Calculated properties

formula; symmetry; case; functional; remark; result
TeZr; P4/nmm; -; PBEsol; doubtful: it includes the strain energy of another functional's geometry; ΔE_f -0.92 eV per atom
Se12Ta7; C2/m; -; r2SCAN+D3(BJ); -; "lattice parameter a 5.952 Å; lattice parameter b 10.31 Å; c lattice constant 13.10 Å"
Ba2HfOS3; Immm; S-site As (next to 1 Hf), on 1 of 15 sublattice sites; PET-OMat-S (machine-learned potential); -; ΔE_sub 2.89 eV
Ca4Mg; P-421c; (110) surface, 9.9 Å film; r2SCAN; -; surface energy σ 0.52 J m⁻²
In4Pd2Sc3; P-6; neutral antisite Pd on the Sc sublattice, 27 atoms per supercell; PBEsol; -; near-Fermi-level density of states (DOS, window half-width ≈ 0.4 eV) 0.481 states/eV per atom
Ag5Y; F-43m; Ag-site Zn (6-fold site), on 1 of 20 sublattice sites; MS1; doubtful: it includes the strain energy of another functional's geometry; ΔE_sub -0.40 eV
Al3Ca2Ge2PdSr; Amm2; -; r2SCAN; -; volume per atom 21.3 Å³ per atom
Ca2Pd9Sb4; P-3m1; neutral Pd interstitial, 45-atom cell, from the pure elements; optB88-vdW; doubtful: it includes the strain energy of another functional's geometry; energy of formation -0.23 eV
BeN2OSr3; P4/mmm; Be-site Mg, on 1 of 4 sublattice sites; HSE06; -; "theoretical largest E_g near the Fermi energy 1.490 eV; theoretical HOMO-LUMO energy gap ΔE_HL 1.490 eV"
Al6Co5; C2/m; Co-site Fe (14-fold site), on 1 of 15 sublattice sites; SOGGA; -; near-Fermi-level density of states (DOS, window half-width ≈ 0.4 eV) 0.503 states/eV per atom
Ga3NP2; Imm2; neutral antisite Ga on the P sublattice, vs. pure elements, 30 atoms/cell; r2SCAN; -; energy of formation 2.62 eV
HfTiAuCu; P4mm; (110) surface, 11.6 Å film; r2SCAN; -; work function 4.41 eV